Simulation summary

Measurements on unstrained AlSb (zincblende, F-43m) find a smallest direct gap of 2.32 eV (77 K, optical). We ran DD-r2SCANH on wurtzite aluminum antimonide (P6_3mc, hexagonal) (+1.5% biaxial strain in the (0001) plane) and found that its theoretical minimum direct band gap is 1.489 eV.

We ran r2SCAN on Si3Sn (P-3m1, trigonal) (remark: doubtful: the gap is so narrow that the bands may be crossed or inverted) and found that its theoretical minimum direct band gap is 0.285 eV.

When Cd2Hg2MgSe5 (I-4m2, tetragonal) (-3.6% uniaxial strain along [110], other dimensions held) is calculated with HISS, the theoretical minimum direct band gap is 1.314 eV, the ΔE vs. the undeformed cell is 7.987 meV per atom and the applied uniaxial stress (σ > 0 for tension) is -2.556 GPa.

We ran GFN1-xTB (tight binding) on B5N4P (I-4, tetragonal) (+1.6% uniaxial strain along [001]) and found that its theoretical minimum direct band gap is 6.155 eV.

When MgHg2WN4 (I-42m) is calculated with M11, the theoretical minimum direct band gap is 6.882 eV.

When rhombohedral antimony telluride (+0.8% uniaxial strain along [1-100]) is calculated with HSE06+D3(BJ) (remark: doubtful: the gap is so narrow that the bands may be crossed or inverted), the theoretical minimum direct band gap is 0.134 eV.

We ran HSE06 on BInN2 (P-4m2, tetragonal) and found that its theoretical minimum direct band gap is 1.997 eV.

We ran optB88-vdW on Ga3Al2AsSb4 (Imm2) (-0.75% uniaxial strain along [010]) and found that its theoretical minimum direct band gap is 0.280 eV.